* reaction Ru(C2H5)Cp(CO)2* → Ru(C2H5)Cp(CO)* + CO* on Ru(0001) precovered with 5.0 O per nm², 1.59 nm² cell: rev-vdW-DF2 Ru-C bond length in the transition state (breaking bond) 2.54 Å, magnitude of the TS imaginary frequency with the slab atoms held fixed 112 cm-1, net QTAIM charge on the adsorbate in the transition state -0.43 e, ΔZPE‡ (forward) -0.01 eV
* reaction Ru(acac)2(CO)2* → Ru(acac)2(CO)* + CO* on Al-terminated RuAl(100) precovered with 2.5 CH3 per nm², 1.61 nm² cell, acac: acetylacetonate: rev-vdW-DF2 Ru-C bond length in the transition state (breaking bond) 2.69 Å, magnitude of the TS imaginary frequency with the slab atoms held fixed 141 cm-1, net QTAIM charge on the adsorbate in the transition state -3.43 e, ΔZPE‡ (forward) -0.05 eV